F6SiZn [Fm-3m, no. 225]; DD-r2SCANH; theoretical band gap: 13.03 eV